Simulation summary

formula & space group & case & method & remark & result \\
\hline
Ag2AuPt & R-3m & SL with (m, n) = (1, 1) & WC & - & DOS near E_F (about ±0.4 eV) 0.344 states/eV per atom \\
Ba2CuLiO4 & P4/mmm & - & HSE06 & - & E_form -1.86 eV atom⁻¹ \\
AgBiSr & P63mc & - & HSE06 & - & E_form -0.72 eV atom⁻¹ \\
CdSnTe2 & P63mc & - & r²SCAN+rVV10 & doubtful: two programs disagree under rev-vdW-DF2 & c lattice constant 17.21 angstrom \\
CrMoP2 & P-6m2 & SL with (m, n) = (4, 4) & PBEsol & - & V/N 13.1 Å³ per atom \\
Cu2Sc & Imma & - & PBEsol & - & V/N 15.0 Å³ per atom \\
AgCu2Pt & P2/m & SL with (m, n) = (1, 1) & r2SCAN & - & E_form -0.01 eV atom⁻¹ \\
Cr3Sn2V3 & R-3 & SL with (m, n) = (2, 2) & r2SCAN & - & V/N 14.1 Å³ per atom \\
LaRuGe & P4/nmm & - & r²SCAN+rVV10 & - & DOS near E_F (about ±0.4 eV) 0.667 states/eV per atom \\
Sc2Hf4AsP & Amm2 & 1 + 1 superlattice & HSE06 & - & E_form -0.79 eV atom⁻¹ \\
GaLaNPd & P4/nmm & - & WC & doubtful: it includes the strain energy of another functional's geometry & E_form -0.98 eV atom⁻¹ \\
AgIr2Mo2PtW2 & Pm & SL with (m, n) = (2, 2) & SG4 & - & E_form -0.09 eV atom⁻¹ \\